(0001)-oriented graphite, one impact of a neutral 5 eV Ar atom, θ_i = 60° from the normal, impact parameters b_1 = 1.38 Å and b_2 = 1.31 Å (both top-layer C), T_s = 0 K, at F_max on the projectile
functional: r2SCAN molecular dynamics
remark: one trajectory, not a mean
force on the incident particle: 3.1 eV/Å
projectile distance to the closest carbon atom: 2.52 Å
instantaneous penetration depth of the projectile from the topmost host atom (negative above it): -2.29 Å

bare Pt(111), one impact of a neutral 4 eV Xe atom, incident at 45° from the normal, on a line that passes 1.63 Å from Pt at the top and 1.95 Å from Pt at the top, slab at 0 K, at the moment of the greatest force on the projectile
functional: r2SCAN molecular dynamics
remark: one trajectory, not a mean
force on the incident particle: 4.8 eV/Å
projectile distance to the closest platinum atom: 2.45 Å
instantaneous penetration depth of the projectile from the topmost host atom (negative above it): -1.96 Å
projectile KE: 2.05 eV